Computed values

formula	space group	method	mean electron effective mass [m_e]
TlI	Fm-3m	r2SCAN+rVV10	0.31